Computed values

r2SCAN gives Ga₅P₄Sb (space group R3m) a lowest Γ-point phonon frequency excluding acoustic modes (imaginary reported as negative) of 43.62 cm-1.

MACE-MPA-0 (machine-learned potential) gives ZrTa₂TiSi₂ (space group Cm) a G_VRH of 91.67 GPa, an E_VRH of 233.8 GPa, a polycrystalline Poisson's ratio ν (Hill average) of 0.275, an isotropic aggregate VP of 5.671 km s⁻¹, a polycrystalline transverse sound velocity of 3.158 km s⁻¹ and a ΘD (elastic) of 409.0 K.

Measurements on FeAs2 (marcasite/loellingite type, Pnnm) find a band gap of 0.2 eV (300 to 550 K, thermal gap, from slope Eg/2kT, resistivity vs temperature). PBEsol+DMFT predicts that FeAs2 (space group I4/mcm) has a calculated bandgap energy of 0.0 eV.

r2SCAN predicts that VMo₄ (space group R3̄m) has a near-Fermi-level density of states (DOS, window half-width ≈ 0.2 eV) of 0.502 states/eV per atom, an orientationally averaged unscreened plasma frequency of 7.153 eV, a Drude plasma frequency for light polarized in the basal plane of 7.158 eV, a ħω_p,c of 7.145 eV, a bulk resistivity × MFP, directional mean of 7.814 10⁻¹⁶ Ω m² and a ρλ figure of merit for basal-plane transport of 7.920 10⁻¹⁶ Ω m².